Pd$_{4}$GeSb (Pnma) by Meep, on r²SCAN -> extinction ratio of the wire grid at 248 nm 25.3 dB, wire-grid transmission for the passed polarisation at 248 nm 44 %
ThRu$_{2}$P$_{2}$ (Pnma) by HSE06+D3 -> cell volume per atom 15.6 A^3/atom